1. amorphous In-Ga-Zn-O (In:Ga:Zn = 1:3:6), Zn atom (bonded to 3 O and 1 H; to 4 O without the defect; 1.74 Å from the defect) at an O vacancy holding two H (charge 0; as two H on metals; the missing O was bonded to 4 Zn; nearest metals Zn at 1.8 Å, Zn at 2.1 Å, Zn at 2.4 Å, Zn at 2.8 Å and Ga at 3.4 Å): HSE06 on r²SCAN geometries (remark: such values missed their lab check; a learned potential made the glass) quadrupole coupling C_Q of ⁶⁷Zn 25.3 MHz
2. amorphous Ga-Zn-O with Ga:Zn = 1:1, Zn atom (bonded to 4 O; 2.41 Å from the defect) at interstitial H (charge -1; as a hydroxyl; nearest metals Zn at 2.4 Å, Zn at 2.4 Å, Zn at 2.5 Å, Zn at 2.6 Å and Ga at 2.7 Å): HSE06 on r²SCAN geometries (remark: such values missed their lab check; a learned potential made the glass; metals trap two of the electrons; includes a lasting rearrangement of the glass; the sign means little, as η is near 1) quadrupole coupling C_Q of ⁶⁷Zn 15.7 MHz
3. amorphous Ga-Zn oxide (Ga:Zn = 1:5), Zn atom (neighbours O at 1.96, 2.04, 2.10 and 2.30 Å; H at 1.68 Å; nearest metal Zn at 2.67 Å; 1.68 Å from the defect) at interstitial H (charge -1; as H on metal; nearest metals Zn at 1.7 Å, Zn at 1.8 Å, Zn at 2.8 Å, Zn at 3.3 Å and Zn at 3.4 Å): r2SCAN meta-GGA (remark: such values missed their lab check; a learned potential made the glass; usually not the lowest form at this charge) quadrupole coupling C_Q of ⁶⁷Zn -18.8 MHz, field-gradient asymmetry η 0.24
4. amorphous In-Zn-O with In:Zn = 1:5, Zn atom (bonded to 5 O; to 4 O without the defect; 3.92 Å from the defect) at an O vacancy (charge 0; the missing O was bonded to 4 Zn; nearest metals Zn at 1.6 Å, Zn at 1.8 Å, Zn at 1.8 Å, Zn at 2.2 Å and Zn at 2.7 Å): r2SCAN meta-GGA (remark: such values missed their lab check; a learned potential made the glass; it may ionize in a larger cell) quadrupole coupling C_Q of ⁶⁷Zn 26.5 MHz, field-gradient asymmetry η 0.53
5. amorphous In-Zn-O with In:Zn = 1:3, Zn atom (bonded to 4 O; 3.05 Å from the defect) at interstitial H (charge -1; as a hydroxyl; nearest metals Zn at 2.4 Å, Zn at 2.4 Å, Zn at 2.7 Å, Zn at 2.8 Å and Zn at 2.9 Å): r2SCAN meta-GGA (remark: such values missed their lab check; a learned potential made the glass; it may ionize in a larger cell; metals trap two of the electrons, and in HSE06 such forms are almost never as stable as charge +1; includes a lasting rearrangement of the glass) quadrupole coupling C_Q of ⁶⁷Zn -15.9 MHz, field-gradient asymmetry η 0.38
6. amorphous Ga-Zn-O with Ga:Zn = 1:2, Zn atom (bonded to 4 O; 3.42 Å from the defect) at interstitial H (charge -1; as H on metal; nearest metals Ga at 1.6 Å, Ga at 2.4 Å, Zn at 3.0 Å, Zn at 3.2 Å and Zn at 3.3 Å): LAK on r²SCAN geometries (remark: such values missed their lab check; a learned potential made the glass; usually not the lowest form at this charge; includes a lasting rearrangement of the glass) quadrupole coupling C_Q of ⁶⁷Zn 15.2 MHz
7. amorphous In-Zn-O with In:Zn = 2:1, Zn atom (bonded to 4 O at 1.96 to 2.06 Å), pristine structure from quench run 6: HSE06 on r²SCAN geometries (remark: such values missed their lab check; a learned potential made the glass) quadrupole coupling C_Q of ⁶⁷Zn -15.9 MHz
8. amorphous In-Ga-Zn-O (In:Ga:Zn = 2:1:3), Zn atom (bonded to 4 O; 3.69 Å from the defect) at interstitial H (charge -1; as H on metal; nearest metals In at 1.8 Å, Zn at 2.4 Å, Zn at 2.5 Å, In at 2.8 Å and Zn at 3.0 Å): HSE06 on r²SCAN geometries (remark: such values missed their lab check; a learned potential made the glass; usually not the lowest form at this charge) quadrupole coupling C_Q of ⁶⁷Zn -27.7 MHz